Calculated properties

Task: estimate the PET-OMAD-S+D3(BJ) (machine-learned potential) result for In2Ga4Te5Se [Cm].
Answer: volume 28.3 Å³/atom

Q: What does PBEsol+DMFT give for Nb4BC [Fdd2]?
A: The largest lasting moment of a d shell in the paramagnet is 0.078 μB, the largest instantaneous moment of a d shell is 1.699 μB and the mass enhancement of the quasiparticles is 1.090.